DFT results

Formula; Space group; System; Theory; Remark; Valence band maximum below the vacuum level [eV]
tetragonal KLi₂SbSe₄(100) slab; I-42m, #121; 7.0 Å film; DFT-r2SCAN; -; 6.07
layered perovskite dipotassium nickel tetrafluoride(001) slab; -; 13.0 Å film; DFT-HSE06; not the ground state; 5.95
Bi₂STeI₂; -; ultrathin sheet; HSEsol; doubtful; 6.70
tetragonal Tl₂PtCl₅Br(100) slab; I4mm, #107; 6.9 Å film; DFT (LDA); -; 7.01
hexagonal BaTlSb(11-20) slab; P6₃mc, #186; 9.7 Å film; PBEsol+D3; -; 3.48
Li4ZnN2; R-3m; (11-20) surface, 7.2 Å film; HSEsol; -; 4.43
PdGeS3; Cmc21; sheet, 2 layers; DFT-HSE06; -; 6.27
ZrTi₂Se₆; -; neutral titanium vacancy in a sheet, 27-atom cell; r2SCAN+D3(BJ); doubtful; 6.03
orthorhombic In₄GaAs₄Sb(010) slab; Imm2, #44; 8.6 Å film; AM05; -; 4.51
trigonal PbSn₂S₃(11-20) slab; P-3m1, #164; 8.2 Å film; DFT (LDA); -; 4.67
Sn4PtS3Se7; Cm; sheet, 1 layer; HISS; doubtful; 6.85
Rb2NbO3F; I4mm; (100) surface, 10.0 Å film; DFT-PBEsol; -; 3.78